formula & space group & case & theory & remark & result & lab value \\
\hline
Rb2H2Te & #15 & +1.6% biaxial strain in the (100) plane, other dimensions held & r²SCAN & without LO-TO splitting & highest phonon wavenumber at q = 0 (without LO–TO splitting) 4294 cm-1 & - \\
Zr2Ir2BiSb & #115 & - & B3PW91 & - & theoretical bandgap energy 1.96 eV & - \\
KAg3TiSe4 & #215 & - & PBEsol+SOC & - & volume per atom 27.7 Å³ per atom & - \\
Sr2CoAuC & #123 & - & r2SCAN-L & - & volume per atom 21.8 Å³ per atom & - \\
LaLu3N2Se2F2 & Cm & - & GGA-PBEsol & - & static k value 15.3 & - \\
V2InN & R-3m & - & GGA-PBEsol & - & bulk elastic modulus 170 GPa & - \\
LiYSSe & #160 & - & HSE & - & theoretical minimum direct band gap 3.791 eV & - \\
ilmenite-type ZnSiO3 & #148 & at 10 GPa & r²SCAN & - & cell parameter a 4.695 Å; c-axis lattice parameter 13.50 Å; density 5.468 g/cm³; average nearest-neighbor distance 1.791 Å; shortest center-to-vertex distance in the Si coordination polyhedron 1.751 Å; first-shell Si bond distance (max.) 1.799 Å & ZnSiO3 (ilmenite, R-3) at ambient pressure: a = 4.746, c = 13.757 Å, density = 5.253 g/cm³ (X-ray density, powder X-ray diffraction) \\